DFT results

| formula | space group | method | magnetic moment per atom [μB per atom] |
|---|---|---|---|
| CsCl-type PdLu | #221 | r2SCAN | 0.00 |